Computed values

Crystal & Symmetry & Case & Method & Remark & Result & experiment \\
\hline
NbAl$_{5}$ & R-3c, No. 167 & - & DFT (LDA) & - & density of states within about 0.4 eV of the Fermi level 0.294 states/eV per atom & - \\
W4S3Se5 & Cm & Cm order with 50% unlike pairs & GFN1-xTB (tight binding) & - & volume 18 Å³ per atom & - \\
Ge$_{2}$Bi$_{3}$SbTe$_{8}$ & - & ultrathin sheet, -3% in-plane biaxial strain & MACE-MPA-0 (machine-learned potential) & - & energy relative to the unstrained cell 11.90 meV/atom; mean in-plane stress, positive in tension -2.829 N/m & - \\
BaSrNbTiO$_{6}$ & P4mm, No. 99 & -2.4% biaxial strain parallel to (001) & DFT-PBEsol & - & density of states within about 0.2 eV of the Fermi level 0.187 states/eV per atom; energy relative to the unstrained cell 20.33 meV/atom; mean in-plane stress, positive in tension -10.83 GPa & - \\
MoP$_4$Ta$_2$W & Pmm2 & - & r²SCAN+rVV10 & - & theoretical band gap 0.0 eV & - \\
4H-carborundum & P6$_{3}$mc, No. 186 & -1% biaxial strain parallel to (0001) & DFT (LDA) & - & hole mass (harmonic mean over directions) 0.783 m_e; energy relative to the unstrained cell 4.026 meV/atom; mean in-plane stress, positive in tension -6.523 GPa & unstrained SiC (4H, P63mc): hole mass 1 m_e (density-of-states) \\
WMo$_{3}$Te$_{8}$ & Imm2, No. 44 & - & DFT (LDA) & - & volume 24 Å³ per atom & - \\
CaCdSn$_{2}$ & P4/mmm, No. 123 & - & DFT-PBE & - & density 6.157 g/cm³; mean distance to the nearest neighbour 3.317 Å; lattice constant a 4.784 Å; lattice constant c 4.595 Å; mean distance from the Cd site to its 12 nearest neighbours 3.339 Å & - \\
W$_{2}$SSe$_{3}$ & - & ultrathin sheet & PBE0@PBE & - & theoretical smallest direct gap 2.693 eV & - \\
stannite copper cobalt tin selenide & - & +2.4% equibiaxial strain in (110), other strain components zero & PET-OMat-S (machine-learned potential) & - & energy relative to the unstrained cell 11.69 meV/atom; mean in-plane stress, positive in tension 3.185 GPa & - \\
Sn$_{2}$Si$_{6}$C$_{7}$Ge & P3m1, No. 156 & +2.4% biaxial strain parallel to (0001) & PET-MAD-S 1.6 (machine-learned potential) & - & volume 13 Å³ per atom & - \\
AlB$_{2}$N$_{2}$P & Cm, No. 8 & - & PBE+D3(BJ) & - & elastic Debye temperature 653.9 K & - \\
copper iron tin sulphide & Fmm2, No. 42 & +4.5% biaxial strain parallel to (100) & DFT (LDA) & - & largest spin moment on one atom 2.770 μB; energy relative to the unstrained cell 27.57 meV/atom; mean in-plane stress, positive in tension 5.118 GPa & - \\
SnOS & P2$_{1}$3, No. 198 & - & DFT (LDA) & doubtful: the gap is so narrow that the bands may be crossed or inverted & theoretical band gap 0.1 eV & - \\
MgI2 & R-3m & +3% biaxial strain in the (0001) plane, other dimensions held & HSEsol & - & theoretical band gap 4.0 eV & - \\
TaInPI & - & ultrathin sheet & rSCAN & - & density of states within about 0.2 eV of the Fermi level 0.585 states/eV per atom & - \\
MnSiS$_{3}$ & - & ultrathin sheet & PET-OMat-S (machine-learned potential) & doubtful: it includes the strain energy of another functional's geometry & energy of formation -0.4 eV per atom & - \\
MgSnGe$_{2}$O$_{4}$ & I4mm, No. 107 & at a pressure of 1.5 GPa & rev-vdW-DF2 & - & lattice constant a 3.711 Å; lattice constant c 17.49 Å; density 4.857 g/cm³; mean distance to the nearest neighbour 2.049 Å; shortest distance from Mg to its first shell of neighbours 1.961 Å; longest distance from Mg to its first shell of neighbours 1.961 Å & - \\
AlSb & P-6m2 & - & DFT (LDA) & - & density of states within about 0.2 eV of the Fermi level 0.504 states/eV per atom & - \\
Ni$_{4}$GeSi$_{3}$ & Pm, No. 6 & sheared by +2.25% between the [001] and [100] axes & optB88-vdW & - & density of states within about 0.2 eV of the Fermi level 0.307 states/eV per atom; energy relative to the unstrained cell 2.387 meV/atom; shear stress 2.658 GPa & - \\
LaYB$_{6}$C$_{6}$ & R3m, No. 160 & +1% biaxial strain parallel to (0001) & DFT-PBEsol & - & volume 10 Å³ per atom & - \\
rock-salt lead monoselenide & Fm-3m, No. 225 & +1% biaxial strain parallel to (001) & DFT-PBEsol & - & energy relative to the unstrained cell 2.536 meV/atom; mean in-plane stress, positive in tension 1.373 GPa & - \\
SiGe & I-4m2 & -0.8% biaxial strain in the (001) plane & DFT-PBEsol & - & mean electron mass 0.26 electron masses & - \\
ZnSn$_{2}$O$_{5}$ & Cmcm, No. 63 & - & revTPSS & - & mean electron mass 0.20 electron masses & - \\